Calculated properties

r2SCAN+rVV10 with independent particles and HSE06's gap, at long wavelengths gives half-Heusler zirconium nickel stannide (space group F-43m) a long-wavelength birefringence in the independent-particle approximation of 0.000 and an index of refraction n(λ → ∞) at the independent-particle level of 4.38. r2SCAN+rVV10 with independent particles and HSE06's gap, at long wavelengths predicts that Ca5In2Sb6 (space group Pbam) has a long-wavelength birefringence in the independent-particle approximation of 0.390 and an index of refraction n(λ → ∞) at the independent-particle level of 3.54. r2SCAN+U with independent particles and r2SCAN+U's gap, at long wavelengths predicts that V9O17 (space group P-1) has a long-wavelength birefringence in the independent-particle approximation of 0.701 and an index of refraction n(λ → ∞) at the independent-particle level of 3.81. r2SCAN+U with independent particles and r2SCAN+U's gap, at long wavelengths predicts that Fe9O10 (space group P-1) has a long-wavelength birefringence in the independent-particle approximation of 0.241 and an index of refraction n(λ → ∞) at the independent-particle level of 2.40. an independent-particle absorption spectrum (r2SCAN, shifted to HSE06's gap) predicts that Li2SnSe3 (space group Cc) has a long-wavelength birefringence in the independent-particle approximation of 0.035, a spread of the absorption onset energy E_onset between polarisations of 0.18 eV, an index of refraction n(λ → ∞) at the independent-particle level of 2.32, an independent-particle electronic dielectric constant of 5.38 and a theoretical offset of the absorption edge above Eg of 0.06 eV. r2SCAN+U with independent particles and r2SCAN+U's gap, at long wavelengths predicts that Y2VO5 (space group C2/c) has a long-wavelength birefringence in the independent-particle approximation of 0.088 and an index of refraction n(λ → ∞) at the independent-particle level of 2.06. r2SCAN+rVV10 with independent particles and HSE06's gap, at long wavelengths predicts that C3A (space group I4/mmm) has a long-wavelength birefringence in the independent-particle approximation of 0.033 and an index of refraction n(λ → ∞) at the independent-particle level of 1.79. When Ca3Al2O6 (cubic, Pa-3) is measured, the refractive index is 1.71 (clinker mineral). r2SCAN+rVV10 with independent particles and HSE06's gap, at long wavelengths predicts that K2AgRhI6 (space group P-3m1) has a long-wavelength birefringence in the independent-particle approximation of 0.055 and an index of refraction n(λ → ∞) at the independent-particle level of 2.23. r2SCAN with independent particles and HSE06's gap, at long wavelengths predicts that YAlN2 (space group Pna21) has a long-wavelength birefringence in the independent-particle approximation of 0.053 and an index of refraction n(λ → ∞) at the independent-particle level of 2.25. r2SCAN+U with independent particles and r2SCAN+U's gap, at long wavelengths predicts that BaFe2O4 (space group Cmc21) has a long-wavelength birefringence in the independent-particle approximation of 0.014 and an index of refraction n(λ → ∞) at the independent-particle level of 2.05. r2SCAN with independent particles and HSE06's gap, at long wavelengths predicts that RbInW2O8 (space group P-3m1) has a long-wavelength birefringence in the independent-particle approximation of 0.036 and an index of refraction n(λ → ∞) at the independent-particle level of 1.71. r2SCAN+rVV10 with independent particles and HSE06's gap, at long wavelengths predicts that HgCdBe2S4 (space group I-42m) has a long-wavelength birefringence in the independent-particle approximation of 0.126 and an index of refraction n(λ → ∞) at the independent-particle level of 2.41.